Compound	Space group	System	Theory	Remark	Substitution energy [eV]
Ca<sub>3</sub>ZnO	#166	Cl at the O position (ClO), 1/7 substitution	DFT-LDA	doubtful: it includes the strain energy of another functional's geometry	3.62